Calculated properties

formula, case, method, N↑ − N↓ summed over all Mg atoms [electrons], N↑ − N↓ summed over all O atoms [electrons], N↑ − N↓ summed over all Ti atoms [electrons]
rutile TiO2, "defect pair of Mg substituting for Ti and an O-site vacancy (Mg(Ti)–V(O)), charge -1, spin 1/2, about C1 symmetry", hybrid DFT (HSE06), 0.00, 0.05, 0.95